Computed values

Task: estimate the r²SCAN+rVV10 result for anorpiment (As₂S₃) (#2).
Answer: hole density of states mass 1.6 m_e, effective density of valence states at 300 K 5.3e+19 per cm³ and distance to the next valence band 0.26 eV

Task: estimate the HSE06 result for VTe2 (P-6m2).
Answer: hole density of states mass 2.0 m_e and effective density of valence states at 300 K 7.3e+19 per cm³

Q: What does r²SCAN+rVV10 give for ITeY (#59)?
A: The hole density of states mass is 1.2 m_e, the effective density of valence states at 300 K is 3.3e+19 per cm³ and the distance to the next valence band is 0.15 eV.

Task: estimate the r²SCAN+rVV10 result for AsGeTe (#52).
Answer: hole density of states mass 4.7 m_e, effective density of valence states at 300 K 2.5e+20 per cm³ and distance to the next valence band 0.00 eV